Simulation summary

InAl$_{2}$AsPSb [C2] was studied in optB88-vdW (remark: doubtful: it includes the strain energy of another functional's geometry), where its energy of mixing from InAl2P2Sb and InAl2As2Sb in the Imm2 structure equals 0.456 meV/atom.